| crystal | space group | method | electronic density of states near the Fermi level (within about 0.4 eV) [states/eV per atom] |
|---|---|---|---|
| V5Cu | P2/m | rMS-RPBEl | 1.152 |